DFT results

* h-BN, C-C pair (C_N–C_N), at the measured lattice, charge -1, spin 1/2, about C2v symmetry, nucleus: B with 1 N at 1.47 Å and 2 C at 1.48 Å, 1.48 Å from the atom with the most spin: DD-PBE0 on HSE06 geometries isotropic ¹¹B hyperfine coupling constant -22.7 MHz, dipolar hyperfine coupling T of ¹¹B (A∥ = a_iso + 2T) -3.76 MHz, nuclear quadrupole coupling constant of ¹¹B 3.99 MHz, spin density integrated over the atom's Voronoi cell -0.040 electrons